* Mg8SeSTe6 (space group #6), +2% uniaxial strain along [010], other dimensions held: HLE17 computed energy band gap 3.2 eV
* GaAlSb2 (space group #160): PET-OMat-S (machine-learned potential) lowest q = 0 optical phonon frequency ν_opt (minus sign if imaginary) 40.08 1/cm
* CaMgPtGe2 (space group #119): r²SCAN electron-phonon resistivity at 300 K 15 μΩ·cm
* Lu2B3C (space group #44): GGA-PBEsol (remark: without LO-TO splitting) highest phonon wavenumber at q = 0 (without LO–TO splitting) 848 1/cm
* RbKAuAs (space group #38): MACE-MPA-0 (machine-learned potential) θ_D from elastic constants 128.3 K
* Y3GeS2 (space group P-3m1): PET-OMAD-S (machine-learned potential) heat of formation -1.8 eV/atom
* full-Heusler Co2MnSn: PBEsol+DMFT largest persistent d-electron local moment in the paramagnet 3.559 μB, instantaneous d-shell moment (maximum over sites) 3.708 μB
* CaBi2SnO6 (space group #146): GGA-PBEsol average electron effective mass 1.11 m_0
* SrCdO2 (space group #62): r2SCAN+D4 heat of formation -2.2 eV/atom
* Cs2Zn2SnTe4 (space group #12): r²SCAN (remark: doubtful) average high-frequency dielectric constant 7.382, orientationally averaged refractive index in the long-wavelength limit 2.717
* Y2BiO2 (space group #139), +2.4% biaxial strain in the (100) plane: SevenNet-l3i5 (machine-learned potential) volume 21 Å3/atom
* In5GaAs6 (space group P31m): GGA-PBEsol volume 27 Å3/atom
* scheelite-type YAsO4: GGA-PBEsol lowest q = 0 optical phonon frequency ν_opt (minus sign if imaginary) 149.1 1/cm, average high-frequency dielectric constant 4.080, orientationally averaged refractive index in the long-wavelength limit 2.020, refractive index difference n_e − n_o -0.043
* Mg3RhGa2 (space group Immm), -2% uniaxial strain along [100]: r²SCAN volume 18 Å3/atom
* TaNb2Si6 (space group #21): TPSS density of states within about 0.2 eV of the Fermi energy 0.368 states/eV per atom
* La3RhAl3Sn2 (space group P-62m): r²SCAN computed energy band gap 0.0 eV